Calculated properties

At the r²SCAN level, a (11-26)-oriented surface of MgTi4Mn2 in R-3m shows a surface energy of 1.87 J/m².
According to r2SCAN+rVV10, a (110)-oriented surface of anti-Ruddlesden–Popper Ca4As2O has a surface energy of 0.93 J/m².